Relaxed structures from a DFT study of HfCpCl2 adsorbed on Si-terminated HfSi(210) (axes b < c < a)

They can include metastable forms and reference structures, such as a clean host or a free molecule. Learned potentials proposed many of the starting structures, and made any amorphous part.

A slab (C5Cl2H5Hf25Si24), relaxed in rev-vdW-DF2 with the first 20 atoms held:
61
Lattice="11.48 0 0 -4.7718 9.3161 0 0 0 25" pbc="T T F"
Si 0.788 1.233 6
Si 4.815 4.577 6
Si -1.598 5.891 6
Si 2.429 9.235 6
Hf 9.566 1.217 6.156
Hf 3.223 2.393 6.156
Hf 7.18 5.875 6.156
Hf 0.837 7.051 6.156
Hf 6.514 2.595 6.669
Hf 0.172 3.771 6.669
Hf 4.129 7.253 6.669
Hf -2.214 8.428 6.669
Si 4.923 0.411 6.825
Si 8.95 3.754 6.825
Si 2.537 5.069 6.825
Si 6.564 8.412 6.825
Si 2.329 3.303 8.543
Si 7.395 4.618 8.543
Si -0.057 7.961 8.543
Si 5.009 9.276 8.543
Hf 0.738 1.107 8.748
Hf 4.682 4.629 8.747
Hf -1.643 5.761 8.749
Hf 2.3 9.261 8.764
Hf 4.033 1.336 9.219
Hf 1.642 6.003 9.227
Hf 6.786 7.14 9.239
Hf 9.182 2.495 9.251
Si -2.314 8.414 9.338
Si 6.462 2.508 9.354
Si 0.086 3.761 9.357
Si 4.061 7.19 9.397
Si 4.905 3.327 11.134
Hf 7.347 4.524 11.193
Hf -0.147 7.956 11.155
Hf 4.973 9.189 11.197
Si -0.174 2.07 11.304
Hf 2.222 3.324 11.314
Si -2.555 6.727 11.316
Si 2.563 8 11.383
Hf 1.547 0.056 11.606
Hf -0.82 4.746 11.622
Hf 6.708 1.275 11.687
Hf 4.356 5.866 11.758
Si 3.975 1.115 11.971
Si 9.048 2.548 12.05
Si 1.545 5.898 12.019
Si 6.656 7.216 12.041
Hf 4.6 3.039 13.774
H 7.105 0.861 13.971
Cl 2.126 3.053 14.08
Cl 4.461 5.516 14.28
C 6.385 1.498 14.525
H 7.56 3.379 14.844
H 4.691 0.083 14.922
C 5.182 1.028 15.138
C 6.696 2.769 15.1
C 5.678 3.088 16.031
C 4.742 2.015 16.054
H 5.615 4.004 16.613
H 3.84 1.967 16.659

A slab (C5Cl2H5Hf25Si24), relaxed in rev-vdW-DF2 with the first 20 atoms held:
61
Lattice="11.48 0 0 -4.7718 9.3161 0 0 0 25" pbc="T T F"
Si 0.788 1.233 6
Si 4.815 4.577 6
Si -1.598 5.891 6
Si 2.429 9.235 6
Hf 9.566 1.217 6.156
Hf 3.223 2.393 6.156
Hf 7.18 5.875 6.156
Hf 0.837 7.051 6.156
Hf 6.514 2.595 6.669
Hf 0.172 3.771 6.669
Hf 4.129 7.253 6.669
Hf -2.214 8.428 6.669
Si 4.923 0.411 6.825
Si 8.95 3.754 6.825
Si 2.537 5.069 6.825
Si 6.564 8.412 6.825
Si 2.329 3.303 8.543
Si 7.395 4.618 8.543
Si -0.057 7.961 8.543
Si 5.009 9.276 8.543
Hf 4.682 4.612 8.741
Hf 2.303 9.273 8.743
Hf 0.728 1.119 8.763
Hf -1.645 5.761 8.77
Hf 4.03 1.342 9.233
Hf 9.187 2.481 9.248
Hf 1.637 5.996 9.232
Hf 6.801 7.15 9.241
Si 6.454 2.523 9.338
Si 4.063 7.185 9.336
Si 0.081 3.759 9.4
Si -2.312 8.444 9.387
Hf 2.24 3.322 11.189
Hf 7.361 4.507 11.207
Si -2.547 6.711 11.2
Hf -0.136 7.981 11.171
Hf 4.96 9.191 11.183
Si 4.947 3.31 11.315
Si 2.558 7.97 11.327
Si -0.138 2.057 11.388
Hf 6.735 1.229 11.595
Hf 4.298 5.863 11.57
Hf 1.607 0.022 11.808
Hf -0.831 4.765 11.782
Si 4.016 1.2 12.026
Si 9.023 2.498 12.047
Si 1.624 5.841 12.027
Si 6.582 7.171 11.984
Hf -3.182 6.475 13.927
H 5.938 4.326 14.122
Cl -0.977 5.332 14.288
Cl -2.77 8.895 14.364
C 6.49 4.979 14.795
H 5.269 6.871 14.82
C 6.136 6.313 15.166
H 8.209 3.693 15.398
C 7.67 4.633 15.495
C 7.095 6.771 16.106
C 8.053 5.744 16.298
H 7.107 7.751 16.574
H -2.55 5.796 16.938

A slab (C5Cl2H5Hf25Si24), relaxed in rev-vdW-DF2 with the first 20 atoms held:
61
Lattice="11.48 0 0 -4.7718 9.3161 0 0 0 25" pbc="T T F"
Si 0.788 1.233 6
Si 4.815 4.577 6
Si -1.598 5.891 6
Si 2.429 9.235 6
Hf 9.566 1.217 6.156
Hf 3.223 2.393 6.156
Hf 7.18 5.875 6.156
Hf 0.837 7.051 6.156
Hf 6.514 2.595 6.669
Hf 0.172 3.771 6.669
Hf 4.129 7.253 6.669
Hf -2.214 8.428 6.669
Si 4.923 0.411 6.825
Si 8.95 3.754 6.825
Si 2.537 5.069 6.825
Si 6.564 8.412 6.825
Si 2.329 3.303 8.543
Si 7.395 4.618 8.543
Si -0.057 7.961 8.543
Si 5.009 9.276 8.543
Hf 0.737 1.106 8.746
Hf -1.646 5.768 8.746
Hf 4.683 4.618 8.765
Hf 2.305 9.257 8.757
Hf 4.035 1.34 9.236
Hf 9.181 2.485 9.24
Hf 1.645 6.005 9.243
Hf 6.788 7.14 9.236
Si 0.075 3.763 9.337
Si -2.309 8.413 9.332
Si 6.468 2.507 9.391
Si 4.067 7.186 9.405
Hf 2.215 3.336 11.203
Si 4.919 3.322 11.195
Hf 7.361 4.539 11.175
Hf -0.16 7.966 11.173
Hf 4.969 9.195 11.196
Si -0.163 2.079 11.318
Si -2.551 6.73 11.326
Si 2.553 7.995 11.386
Hf 1.525 0.056 11.572
Hf -0.814 4.744 11.604
Hf 6.692 1.285 11.802
Hf 4.351 5.854 11.774
Si 3.921 1.147 11.983
Si 9.059 2.554 12.03
Si 1.554 5.86 12.05
Si 6.653 7.22 12.029
Hf 4.359 2.946 13.923
H 1.202 2.539 14.151
Cl 4.739 5.4 14.281
Cl 6.564 1.871 14.361
H 2.698 0.328 14.692
C 2.07 2.49 14.807
C 2.852 1.328 15.092
C 2.589 3.558 15.577
H 2.226 4.583 15.561
C 3.845 1.691 16.034
C 3.7 3.073 16.322
H 4.606 1.03 16.44
H 4.327 3.659 16.991
